formula; space group; case; experiment; theory; remark; result
Ba2O9SrTi3; #25; -; -; GGA-PBE; -; computed energy band gap 1.80 eV
VSiO4; I41md; -; -; MACE-MPA-0 (machine-learned potential); -; "shear modulus (VRH average) 128.9 GPa; Young's modulus (Voigt–Reuss–Hill average) 329.5 GPa; C11 442.3 GPa; C12 71.59 GPa; C13 176.1 GPa; C33 545.6 GPa"
zincblende BrLi; -; -; BrLi (Fm-3m): density 3.47 g/cm³ (given as specific gravity); GGA-PBEsol; -; "ρ 2.946 g cm⁻³; ⟨d_NN⟩ 2.514 Å; a-axis length 5.807 Å; minimum pair distance r_min around Li sites 2.514 Å"
ordered AlTe0.5Se0.5; #160; -; -; optB88-vdW; doubtful; effective mass of electrons 0.44 m₀
OPb; -; nanosheet, lattice fixed to that of SnO; -; DFT-LDA; -; computed energy band gap 3.09 eV
CaO6Sn2Sr; #51; ordered Pmma structure with 67% unlike-atom pairs; -; r²SCAN; -; total-energy difference E − E(ordered Imm2) 4.229 meV atom⁻¹
ordered GeS0.25Se1.75; #5; ε_biax = +0.5% in the (010) plane; -; PET-OMat-S+D3(BJ) (machine-learned potential); doubtful: it relaxed to a cell whose proportions differ from the given one's by over 8%; cell volume per atom 25.9 Å^3/atom
MoCrC2; P-3m1; -; -; GGA-PBE; -; "density of states within about 0.2 eV of the Fermi energy 0.472 states/eV per atom; mean Fermi velocity ⟨v_F⟩ 2.936 10⁵ m/s"
CGe2Si2Ta; #8; -; -; r²SCAN; -; cell volume per atom 17.1 Å^3/atom
INa3S; #221; -; -; GW (G₀W₀@PBE); -; computed direct band gap 4.164 eV
ordered Sn0.75Ge0.25S2; -; nanosheet, +3% uniaxial strain along the shortest lattice vector; -; r²SCAN; -; effective mass of electrons 0.42 m₀
KScHf2O6; P4/mmm; -; -; SevenNet-l3i5 (machine-learned potential); -; cell volume per atom 13.5 Å^3/atom
AuO2; #63; ε_biax = +3% in the (001) plane; -; r²SCAN+rVV10; -; density of states within about 0.2 eV of the Fermi energy 0.732 states/eV per atom
S2TaTe2W; #187; -; -; DFT-LDA; -; computed energy band gap 0.00 eV
GaNaSSe; -; nanosheet, lattice fixed to that of InGaSSe; -; GGA-PBE; -; "⟨d_NN⟩ 2.648 Å; vertical height h between the lowest and highest atoms 5.936 Å; average nearest-neighbor distance at the 4-coordinate Na site 2.919 Å"
GeSb8Si3Zn4; #81; -; -; MACE-MPA-0+D3(BJ) (machine-learned potential); -; E_form 0.09 eV per atom